Calculated properties

Task: estimate the RPBE//r²SCAN+rVV10 result for the reaction Zr* + 4 F* + 4 SiH4(g) → Zr vacancy + ZrH4(g) + 4 SiH3F(g) at a top Zr atom (originally bonded to 6 F) on non-crystalline ZrF4 (1.39 nm² cell) (remark: r2SCAN+rVV10 missed its lab check on which materials etch; one site of one small amorphous model).
Answer: energy change of the overall reaction per etched atom 6.56 eV

Q: What does ωB97M-V//r²SCAN+rVV10 give for the reaction Sc* + 3 F* + 2 N2H4(g) → Sc vacancy + ScF3(N2H4)2(g) at a top Sc atom (originally bonded to 5 F) on ScF3(100) (5-fold-coordinated site) (1.62 nm² cell) (remark: not checked against measurements; includes a rearrangement of the surface; the vacancy's form may be peculiar to r2SCAN+rVV10)?
A: The energy change of the overall reaction per etched atom is 2.78 eV.

Q: What does RPBE//r²SCAN+rVV10 give for the reaction Hf* + 4 F* + 2 H(Me2amd)(g) → Hf vacancy + HfF2(Me2amd)2(g) + 2 HF(g) (Me2amd = N,N'-dimethylacetamidinate) at a top Hf atom (originally bonded to 6 F) on non-crystalline HfF4 (1.39 nm² cell) (remark: r2SCAN+rVV10 missed its lab check on which materials etch; one site of one small amorphous model)?
A: The energy change of the overall reaction per etched atom is 1.93 eV.

Task: estimate the HSE06-D3(BJ)//r²SCAN+rVV10 result for the etch reaction InF3(s) + 2 N2H4(g) → InF3(N2H4)2(g) of InF3 in its bulk form (space group R-3c) (remark: only r2SCAN+rVV10 has a lab check's verdict).
Answer: energy change of the overall reaction per etched atom 0.59 eV

Q: What does RPBE//r²SCAN+rVV10 give for the etch reaction AgCl(s) + TMEDA(g) → AgCl(TMEDA)(g) (TMEDA = tetramethylethylenediamine) of AgCl in its bulk form (space group Fm-3m) (remark: only r2SCAN+rVV10 has a lab check's verdict)?
A: The energy change of the overall reaction per etched atom is 0.00 eV.

Q: What does r²SCAN+rVV10 give for the reaction La* + 3 Cl* + 2 H2(g) → La vacancy + LaH2Cl(g) + 2 HCl(g) at a top La atom (originally bonded to 8 Cl) on LaCl3(10-10) (1.96 nm² cell) (remark: this method missed its lab check on which materials etch)?
A: The energy change of the overall reaction per etched atom is 9.93 eV.

Task: estimate the rev-vdW-DF2//r²SCAN+rVV10 result for the etch reaction SnF4(s) + CF3COOH(g) → SnF3(CF3COO)(g) + HF(g) of SnF4 in its bulk form (space group I4/mmm) (remark: only r2SCAN+rVV10 has a lab check's verdict).
Answer: energy change of the overall reaction per etched atom 1.44 eV

Task: estimate the ωB97M-V//r²SCAN+rVV10 result for the reaction Pb* + 2 F* + SiI4(g) → Pb vacancy + PbFI(g) + SiFI3(g) at a top Pb atom (originally bonded to 7 F) on β-PbF2(111) surface (1.35 nm² cell) (remark: r2SCAN+rVV10 missed its lab check on which materials etch; may include a rearrangement of the surface; the vacancy's form may be peculiar to r2SCAN+rVV10).
Answer: energy change of the overall reaction per etched atom 1.69 eV

Q: What does HSE06-D3(BJ)//r²SCAN+rVV10 give for the reaction Hf* + 4 F* + 4 CF3COOH(g) → Hf vacancy + Hf(CF3COO)4(g) + 4 HF(g) at a top Hf atom (originally bonded to 6 F; already out on the surface, 6.3 Å from its lattice site) on surface-fluorinated monoclinic HfO2(-111) (F coverage: 18.3 atoms/nm²) (in a rebuilt form of the surface, 1.31 nm² cell) (remark: r2SCAN+rVV10 missed its lab check on which materials etch; the surface has many rebuilt forms, and lower ones may exist; the surface is metastable, as it has a lower form)?
A: The energy change of the overall reaction per etched atom is 3.21 eV.

Task: estimate the HSE06-D3(BJ)//r²SCAN+rVV10 result for the etch reaction CoO(s) + 2 HCl(g) + 2 NH3(g) → CoCl2(NH3)2(g) + H2O(g) of bulk CoO (space group Fm-3m) (remark: only r2SCAN+rVV10 has a lab check's verdict; another spin state is close in energy).
Answer: energy change of the overall reaction per etched atom -1.73 eV

Q: What does ωB97M-V//r²SCAN+rVV10 give for the reaction Al* + 3 F* + H2(g) → Al vacancy + AlHF2(g) + HF(g) at a top Al atom (originally bonded to 6 F) on α-AlF3(01-12) at its sixfold-coordinated site (1.92 nm² cell) (remark: r2SCAN+rVV10 missed its lab check on which materials etch)?
A: The energy change of the overall reaction per etched atom is 7.03 eV.

Q: What does r²SCAN+rVV10 give for the reaction Cu* + Cl* + N2H4(g) → Cu vacancy + CuCl(N2H4)(g) at a top Cu atom (originally bonded to 3 Cl) on CuCl (110) (1.60 nm² cell) (remark: not checked against measurements; the whole slab distorted, so it may not be the real surface)?
A: The energy change of the overall reaction per etched atom is 0.97 eV.

Task: estimate the r²SCAN+rVV10 result for the etch reaction NiF2(s) + C2H6(g) → NiF(C2H5)(g) + HF(g) of NiF2 in its bulk form (space group P42/mnm) (remark: another spin state is close in energy).
Answer: energy change of the overall reaction per etched atom 4.69 eV

Q: What does HSE06-D3(BJ)//r²SCAN+rVV10 give for the reaction Hf* + 4 F* + 2 NH3(g) → Hf vacancy + HfF2(NH2)2(g) + 2 HF(g) at a top Hf atom (originally bonded to 6 F) on HfF4(100) (1.52 nm² cell) (remark: r2SCAN+rVV10 missed its lab check on which materials etch)?
A: The energy change of the overall reaction per etched atom is 5.48 eV.

Task: estimate the HSE06-D3(BJ)//r²SCAN+rVV10 result for the etch reaction 1/2 Y2O3(s) + 3 Hdmae(g) → Y(dmae)3(g) + 1.5 H2O(g) (dmae = 2-dimethylaminoethoxide) of Y2O3 in its bulk form (space group Ia-3) (remark: only r2SCAN+rVV10 has a lab check's verdict).
Answer: energy change of the overall reaction per etched atom 1.28 eV

Q: What does RPBE//r²SCAN+rVV10 give for the etch reaction BaF2(s) + CO(g) → BaF2(CO)(g) of BaF2 in its bulk form (space group Fm-3m) (remark: only r2SCAN+rVV10 has a lab check's verdict)?
A: The energy change of the overall reaction per etched atom is 2.66 eV.

Task: estimate the RPBE//r²SCAN+rVV10 result for the etch reaction CrF3(s) + HCl(g) → CrF2Cl(g) + HF(g) of CrF3 in its bulk form (space group R-3c) (remark: only r2SCAN+rVV10 has a lab check's verdict).
Answer: energy change of the overall reaction per etched atom 1.45 eV

Task: estimate the ωB97M-V//r²SCAN+rVV10 result for the reaction Al* + 3 F* + 2 CH3SH(g) → Al vacancy + AlF(SCH3)2(g) + 2 HF(g) at a top Al atom (originally bonded to 3 O and 3 F) on fluorinated α-Al2O3(0001) with 15.3×10¹⁴ F/cm² (1.37 nm² cell) (remark: r2SCAN+rVV10 missed its lab check on which materials etch).
Answer: energy change of the overall reaction per etched atom 6.18 eV

Q: What does HSE06-D3(BJ)//r²SCAN+rVV10 give for the reaction Cu* + 2 Cl* + dmpe(g) → Cu vacancy + CuCl2(dmpe)(g) (dmpe = 1,2-bis(dimethylphosphino)ethane) at a top Cu atom (originally bonded to 4 Cl) on CuCl2(001) (1.67 nm² cell) (remark: not checked against measurements; a lower magnetic state may exist; its electronic state is in doubt)?
A: The energy change of the overall reaction per etched atom is 1.42 eV.

Q: What does RPBE//r²SCAN+rVV10 give for the reaction Sn* + 4 F* + 2 CH3SH(g) → Sn vacancy + SnF2(SCH3)2(g) + 2 HF(g) at a top Sn atom (originally bonded to 5 O and 1 F) on fluorinated rutile SnO2(110), with 9.3 F per nm² (1.29 nm² cell) (remark: r2SCAN+rVV10 missed its lab check on which materials etch; sensitive to the slab's thickness)?
A: The energy change of the overall reaction per etched atom is 2.22 eV.

Task: estimate the r²SCAN+rVV10 result for the reaction Mn* + 2 Cl* + dmpe(g) → Mn vacancy + MnCl2(dmpe)(g) (dmpe = 1,2-bis(dimethylphosphino)ethane) at a top Mn atom (originally bonded to 5 Cl) on MnCl2 (10-14) (1.58 nm² cell) (remark: not checked against measurements).
Answer: energy change of the overall reaction per etched atom 0.90 eV

Task: estimate the RPBE//r²SCAN+rVV10 result for the reaction Ga* + 3 F* + 3 Zn(C2H5)2(g) → Ga(C2H5)3(g) + 3 ZnF(C2H5)(g) at the added Ga atom (originally bonded to 6 F) on GaF3(01-12) + 1 GaF3 unit (2.01 nm² cell) (remark: r2SCAN+rVV10 missed its lab check on which materials etch).
Answer: energy change of the overall reaction per etched atom 0.26 eV

Task: estimate the HSE06-D3(BJ)//r²SCAN+rVV10 result for the reaction Cu* + Br* + HCl(g) → Cu vacancy + CuCl(g) + HBr(g) at a top Cu atom (originally bonded to 3 Br) on CuBr (110) (1.78 nm² cell) (remark: r2SCAN+rVV10 missed its lab check on which materials etch; the whole slab distorted, so it may not be the real surface).
Answer: energy change of the overall reaction per etched atom 3.41 eV

Task: estimate the ωB97M-V//r²SCAN+rVV10 result for the reaction Hf* + 4 Cl* + 3 iPrOH(g) → Hf vacancy + HfCl(OiPr)3(g) + 3 HCl(g) at a top Hf atom (originally bonded to 4 O and 3 Cl) on HfO2(-111) (monoclinic, chlorinated surface, 9.2 Cl/nm²) (1.31 nm² cell) (remark: r2SCAN+rVV10 missed its lab check on which materials etch; includes the strain of a crowded layer; may include a rearrangement of the surface).
Answer: energy change of the overall reaction per etched atom 2.20 eV